Simulation summary

compound, symmetry, theory, remark, heat of formation [eV/atom]
tetragonal Rb3FeO4, #139, DFT-HSE06, -, -1.2
tetragonal CsNa2AsSe4, #121, PET-MAD-S 1.6+D3(BJ) (machine-learned potential), -, -0.9
tetragonal Sc5Sb4Se, #87, AM05, -, -1.1
monoclinic SnCd4S3Se2, #12, PET-OMat-S (machine-learned potential), -, -0.5
tetragonal NdCuIn3, #107, DFT-r2SCAN, -, -0.4
trigonal PbHgSSe, #156, MACE-MPA-0 (machine-learned potential), -, -0.2
tetragonal MgCu2SnTe4, #121, DFT-PBEsol, -, -0.3
orthorhombic Au2Ni2SnBi, #63, PET-OMat-S (machine-learned potential), -, 0.0
orthorhombic Sm2YMn4Sn4, #71, PET-OMat-S (machine-learned potential), -, -0.3
rhombohedral SrPbCl6, #166, PET-OMat-S (machine-learned potential), doubtful: it includes the strain energy of another functional's geometry, -1.5
tetragonal WNi2, #139, RPA@r²SCAN, -, 0.1
Mn3Fe3Co2Pt2, P4mm, BEEF-vdW, doubtful: it relaxed to a cell whose proportions differ from the given one's by over 8%, -0.1